Computed values

low-density a-InGaZnO₄ (ρ = 4.75 g/cm³), In atom (bonded to 5 O; 3.41 Å from the defect) at interstitial H (charge -1; as H on metal; nearest metals Ga at 1.6 Å, In at 2.6 Å, Zn at 2.7 Å, In at 3.4 Å and Ga at 3.6 Å) by r2SCAN meta-GGA (remark: not checked against measurements; a learned potential made the glass; usually not the lowest form at this charge; without the cell's charged background, about 0.2 eV higher per unit of positive charge; with the core hole its sign may differ) => In 1s binding energy shift without final-state effects, relative to the In average in the defect-free film -0.09 eV, initial-state In 1s core-level binding energy shift relative to the same atom in the defect-free structure 0.00 eV
a-In-Zn-O (cation ratio In:Zn = 1:1), In atom (bonded to 6 O; 3.15 Å from the defect) at interstitial H (charge +1; as a hydroxyl; nearest metals In at 2.5 Å, In at 2.6 Å, In at 2.9 Å, In at 3.2 Å and Zn at 3.2 Å) by r2SCAN meta-GGA (remark: not checked against measurements; a learned potential made the glass; includes a lasting rearrangement of the glass; without the cell's charged background, about 0.2 eV higher per unit of positive charge; with the core hole its sign may differ) => In 1s binding energy shift without final-state effects, relative to the In average in the defect-free film -0.10 eV, initial-state In 1s core-level binding energy shift relative to the same atom in the defect-free structure -0.11 eV